| Compound | Symmetry | System | Functional | Remark | Result |
|---|---|---|---|---|---|
| the gas-phase dissociation BMeCl → BCl + CH3 | - | - | ωB97M-V//ωB97X-D3(BJ) | not checked against measurements | 0 K bond dissociation energy 2.70 eV |
| monoclinic P21/c Hf0.5Zr0.5O2 with 6.25% cation-site Sr doping and 3.12% of O sites vacant for charge compensation | - | lattice-matched to the polar phase's (001) plane under -2% biaxial strain, own minimum-energy orientation, cation disorder from a single Hf15Zr15Sr2O62 SQS | LDA | not checked against measurements | direction-averaged clamped-strain static permittivity 18.0; static relative permittivity perpendicular to the film plane, strain held fixed, long axis along the normal and twofold axis lying in the plane 15.4; mean electronic dielectric constant 5.08; minimum principal value of the static relative permittivity tensor at fixed strain 15.2; intermediate principal value of the clamped static dielectric tensor 18.7; greatest principal value of the static relative permittivity tensor at zero strain change 20.2 |
| 4H-SiC | P63mc | W on Si's site, 4H polytype, charge -1, spin 3/2, on the hexagonal site of Si, about C3v symmetry, nucleus: Si with 4 C at 1.85 to 1.90 Å, 3.05 Å from the atom with the most spin, mean of 3 alike | PBEsol on HSE06 geometries | a mean over unlike nuclei or directions | N↑ − N↓ in the atom's Voronoi cell 0.072 electrons |
| Pt1 Sn1 Y1 | Pnma | r2SCAN cell and atomic positions, with c > a > b | r2SCAN + Boltzmann transport with a constant mean free path | this method missed its lab check; a component's sign depends on the scattering that is assumed; so anisotropic that a polycrystal's value can lie far from the mean | ordinary R_H at 295 K (H ∥ a, low-field limit, negative if electron-like) 5.91 ×10⁻¹⁰ m³/C; ordinary Hall coefficient R_0 at 295 K in a weak field parallel to b (negative for electron-like carriers) -2.21 ×10⁻¹⁰ m³/C; initial slope dρ_H/dB of the ordinary Hall resistivity at 295 K for B ∥ c (negative if electron-like) 3.05 ×10⁻¹⁰ m³/C; directional mean of the ordinary Hall coefficient for ω_cτ ≪ 1 at 295 K (R_H < 0 for electrons) 2.25 ×10⁻¹⁰ m³/C |
| cubic scandium oxide | Ia-3 | P_{i} | DD-RSH-CAM | a lower state may be missing; an unsure finite-size correction; the host's gap may be too wide; this method missed its lab check | (+5/+3) thermodynamic transition level above the valence band edge 3.52 eV; (+5/+3) thermodynamic transition level below the conduction band edge 3.75 eV |
| InGaZnO4 (R3m) with Ce on 11.1% of the Ga sites (1.4×10²¹ cm⁻³) | - | crystal with Ga and Zn in separate layers, periodic array of neutral dopants, at the undoped r2SCAN lattice, no spin-orbit coupling | r²SCAN | the same calculation in HSE06 missed its lab check; dopant states pin the Fermi level, so the carrier count is an estimate | absorption-edge blueshift of the pristine host in the rigid-band approximation (RBA) at equivalent electron doping 0.667 eV; Drude effective mass of the dopant-free host with as many conduction electrons, modelled with rigid bands 0.331 m0; unscreened plasma frequency ħω_p (rigid-band model of the undoped host, same electron density) 1.21 eV |
| pair of neutral Ne and V atoms in vacuum | - | lowest state found, referenced to the free atoms | scalar-relativistic Hartree-Fock | not checked against measurements | interaction energy at a separation of 1.5 Å 5.686 eV; interaction energy at a separation of 1.6 Å 3.716 eV; interaction energy at a separation of 1.8 Å 1.764 eV; interaction energy at a separation of 2 Å 1.011 eV; interaction energy at a separation of 2.2 Å 0.677 eV; interaction energy at a separation of 2.4 Å 0.486 eV |
| Si(111) covered by 1 ML H (one per top Si atom) | - | etch step Br2(g) → Br (on a further H) + Br (on a further Si), with the surface's Si-Si and Si-H parted, which frees HBr (the first reaction of Br2 near the Si-Si back bond of (*Si)2SiBr2; once the site has reacted with 1 HBr), 1.15 nm² surface cell | RPBE//r2SCAN+rVV10 | not checked against measurements | reactant adsorption energy before reaction (negative means binding) 0.06 eV; reaction energy ΔE_r from the isolated reactants to the product 0.47 eV |
| Zr_W defect in a free-standing 2H-WTe2 monolayer | - | - | dielectric-dependent range-separated hybrid r2SCAN | such values missed their lab check | (+1/0) thermodynamic transition level above the valence band edge 0.12 eV; (+1/0) thermodynamic transition level below the conduction band edge 1.78 eV; absolute (+1/0) transition level (vacuum level = 0) -5.08 eV; (0/-1) thermodynamic transition level above the valence band edge 0.75 eV; (0/-1) thermodynamic transition level below the conduction band edge 1.15 eV; absolute (0/-1) transition level (vacuum level = 0) -4.45 eV |
| ruthenium | P63/mmc | Zr replacing Ru at the I_2 fault, (0001) plane, | RPBE on r2SCAN geometries | not checked against measurements | segregation energy at the site closest to the fault plane (negative = bound) -0.537 eV |
| NiAl (110) surface, bare before adsorption, with 13.0 × 10¹⁴ F atoms/cm² adsorbed | - | 0.92 nm² surface cell | RPBE//r2SCAN+rVV10 | a rebuilt layer, which a real surface needn't reach; r2SCAN+rVV10 missed its lab check on level shifts | surface work function 4.30 eV; work-function difference, modified minus unmodified surface -0.32 eV |
| the gas-phase dissociative ionization e⁻ + InH2(NMe2) → InH(NMe2) + H⁺ + 2 e⁻ | - | - | ωB97M-V//ωB97X-D3(BJ) | not checked against measurements | thermochemical threshold at 0 K 16.55 eV |
| gas-phase reaction Mg(NEt2)2 + NH3 → Mg(NH2)(NEt2) + HNEt2 | - | - | ωB97M(2)//PBE0-D3(BJ) | not checked against measurements; the saddle lies below the separated products; the reactants first form a complex; the barrier from the reactants' complex may be much higher | ΔH‡ (298 K), one step, relative to separated reactants -44.5 kJ mol⁻¹ |
| Si substituting for Mo at the asymmetric 60° grain boundary (-9 3 4)/(-5 -1 20) in C11b MoSi2 | - | energetically preferred among the arrangements tried, N_antisite/A = 3.32 nm⁻² | PBEsol + Landauer transport | the same calculation in r2SCAN missed its lab check on pure metals' clean boundaries; a lower structure may exist; sensitive to the cell, as the crystal has few channels | areal resistance 22.1 fΩ m²; mean probability of electron backscattering into the (-9 3 4) grain for incidence from that grain 73.4 %; mean probability of electron backscattering into the (-5 -1 20) grain for incidence from that grain 78.2 %; Landauer conductance divided by cross-sectional area 0.03427 ×10¹⁵ S/m² |
| gaseous RhCl2(NH2) | - | name: amidodichlororhodium | B2GP-PLYP-D3(BJ)//ωB97X-D3(BJ) | a ground state's spin is unsure | E(triplet) − E(singlet) 0.29 eV |
| bare TiN(100) slab | - | tetrakis(dimethylamido)molybdenum adsorbed, 1.16 nm² supercell | transition-state theory on optB88-vdW//r2SCAN+rVV10 | not checked against measurements; crowded by its periodic images | Arrhenius activation energy E_a,des for desorption of the intact molecule, T = 250 °C 2.73 eV; log10 of the rate constant for non-dissociative desorption in s⁻¹ at 150 °C -10.1; log10 of the rate constant for non-dissociative desorption in s⁻¹ at 250 °C -3.9; log10 of the rate constant for non-dissociative desorption in s⁻¹ at 350 °C 0.3; log10 of the rate constant for non-dissociative desorption in s⁻¹ at 450 °C 3.3 |
| wurtzite ZnO alloyed with Na and In at 8.33% and 8.33% of the cation sites, respectively | - | σ = 0, monodomain, single SQS configuration, Zn40Na4In4O48 | GGA-PBEsol | not checked against measurements; the gap is narrow, which makes responses unsure | piezoelectric coefficient e33 1.31 C m⁻²; piezoelectric coefficient e31 -0.62 C m⁻²; piezoelectric coefficient e15 -0.48 C m⁻²; e31,f -1.36 C m⁻² |
| molybdenum | Im-3m | kink in the [1-11]-oriented step on the (110) surface, Mo atom with coordination number 11 (cutoff 3.25 Å) on the unreconstructed (13 11 -4) vicinal surface, kink spacing 9.0 Å, terrace width 9.2 Å | GGA-PBEsol | - | displacement Δz from the ideal bulk site along the outward normal of the vicinal surface -0.01 Å; average change from bulk in the lengths of bonds to neighboring atoms -0.8 %; centre of the occupied d band (ε_d − E_F) -2.49 eV |
| the reaction Ta((CH3)3CN)(NH2)* → Ta((CH3)3CNH)(NH)* on N-terminated ε-TaN(10-11) | - | - | r2SCAN+rVV10//rev-vdW-DF2 | this method puts whole depositions too far uphill | reaction energy at infinite separation of the adsorbed species 0.21 eV |
| Ti on In's site with added H near the interface of amorphous HfO2 on amorphous In2O3 | - | 3.0 Å into the amorphous In2O3 from interface 1 | HISS | one site in one model; the same calculation in HSE06 missed its lab check | trap energy E_T − E_V for the +4/+2 transition, with respect to the a-In2O3 valence band 1.73 eV |
| electron-attachment-induced cleavage of vapor-phase ReBr5 into neutral ReBr4 and the atomic bromine anion | - | - | PBE0-D3(BJ)//ωB97X-D3(BJ) | not checked against measurements | thermochemical threshold at 0 K -1.15 eV |
| an adatom of H on free-standing monolayer WSe2 (2H) under 4% biaxial tension | - | - | r2SCAN+rVV10 | depends on the cell's size; the same atoms are lower as another defect; such values missed their lab check | (+1/0) thermodynamic transition level above the valence band edge 0.61 eV; (+1/0) thermodynamic transition level below the conduction band edge 0.51 eV; absolute (+1/0) transition level (vacuum level = 0) -4.79 eV; (0/-1) thermodynamic transition level above the valence band edge 1.28 eV; (0/-1) thermodynamic transition level below the conduction band edge -0.17 eV; absolute (0/-1) transition level (vacuum level = 0) -4.12 eV |
| splitting of adsorbed Al(N(CH3)2)Br2 into surface-bound Al(N(CH3)2)Br and one bromine adatom on the Al/Sc-terminated (111) face of Al3Sc | - | - | harmonic transition-state theory on optB88-vdW//rev-vdW-DF2 | the same calculation in rev-vdW-DF2 missed its lab check on barriers | log10 of the forward rate constant in s⁻¹ at 200 °C 12.5; log10 of the forward rate constant in s⁻¹ at 300 °C 12.7; log10 of the forward rate constant in s⁻¹ at 400 °C 12.8; log10 of the reverse rate coefficient in s⁻¹ per surface site at 300 °C, for unit coverages of the reacting species 10.3; log10 of the reaction probability per gas-surface collision at 300 °C 0.0 |
| reaction Al(CH3)2Cl(g) + SiH4(g) → Al(SiH3)(CH3)2(g) + HCl(g) | - | - | transition-state theory with Eckart tunneling on ωB97M-V//ωB97X-D3(BJ) | not checked against measurements | log10 rate constant (cm3 molecule-1 s-1, 100 °C, high-P limit) -37.8; log10 rate constant (cm3 molecule-1 s-1, 200 °C, high-P limit) -32.4; log10 rate constant (cm3 molecule-1 s-1, 300 °C, high-P limit) -28.9; log10 rate constant (cm3 molecule-1 s-1, 400 °C, high-P limit) -26.4 |
| β-silicon nitride | - | Ti diffusing interstitially, path: the lowest for long-range travel along one line, charge +2 | HSE | the supercell may bias an open shell's anisotropy; not checked against measurements | slope of migration energy vs. tensile biaxial strain in the (001) plane -38 meV/%; lower limit over orientations of the slope of hopping barrier versus tensile strain, uniaxial loading along [100] -78 meV/%; (∂E_m/∂ε)_max over orientations, uniaxial stress along [100], tension positive 41 meV/% |
| N in place of O in the a-Ta2O5 stack between TiN(001) electrodes, with an added 5.2 O/nm² | - | distance to the outermost electrode plane 2.0 Å, interface 1, neighbours: 1 Ta, 1 Ti, sheet density 8.6×10¹³ cm⁻² | r²SCAN | one site in one model | Bader electrons gained by the electrode from the defect -0.20; nearest-neighbor distance of the N atom, to Ti 1.77 Å; Bader effective charge of the N atom (negative = electrons gained) -1.30 e |
| amorphous indium gallium zinc oxide with an atomic ratio of In:Ga:Zn = 3:2:1 | - | O atom (neighbours Ga at 1.83 Å (which has 3 O), Ga at 2.10 Å (6 O), In at 2.17 Å (4 O), In at 2.36 Å (6 O); 3.2 Å from the defect) at an O vacancy (charge +1; the missing O was bonded to 1 In, 2 Ga and 1 Zn; nearest metals In at 2.0 Å, Ga at 2.0 Å, Zn at 2.5 Å, Ga at 2.5 Å and Ga at 3.5 Å) | r²SCAN | not checked against measurements; a learned potential made the glass; this form is never the stable one in HSE06 | isotropic ¹⁷O hyperfine constant a_iso -31.5 MHz; ¹⁷O hyperfine coupling A_xx (smallest-magnitude principal value) -18.4 MHz; ¹⁷O hyperfine principal value (intermediate in magnitude) -18.8 MHz; ¹⁷O hyperfine principal value (largest in magnitude) -57.2 MHz |
| gas-phase dissociative electron attachment e⁻ + TiCpMe3 → TiMe3 + Cp⁻ | - | - | r2SCAN-D4//ωB97X-D3(BJ) | not checked against measurements | thermochemical threshold at 0 K 2.04 eV |
| ceria (CeO2) | Fm-3m | interstitial Al | r²SCAN | - | net atomic charge of Al from Bader analysis, defect charge state +3 2.55 e |
| single Cu atom on freestanding monolayer 1H-MoSe2 with an O_Se substitutional defect in the upper face | - | - | RPBE on r2SCAN+rVV10 geometries | not checked against measurements; the path crosses beside the opening | through-sheet diffusion barrier from above, starting at the landing site 2.17 eV; bottom-to-top penetration barrier (E_b) from the as-landed adsorbed state 2.21 eV |
| polar o-Hf0.5Zr0.5O2 with 3.12% of the cations replaced by Ca and 1.56% of the O sites left vacant as compensation | - | (111) film, -2% epitaxial strain, one Zr16Hf15CaO63 SQS supercell | r2SCAN+rVV10 | - | crystal volume per cation-sublattice site 32.94 Å^3; d_polar, anion average, referenced to fluorite sites 0.283 Å; mean in-plane stress (tensile positive) -8.0 GPa |
| R-stacked bilayer of trigonal prismatic MoS2 with the top-layer anions directly above the bottom-layer metal atoms | - | -1% in-plane biaxial strain, sites labeled bottom to top, uppercase for anions and lowercase for cations | HSE06-D3(BJ) on r2SCAN+rVV10 geometries | not checked against measurements | out-of-plane potential difference (top minus bottom, in vacuum) -47.0 mV |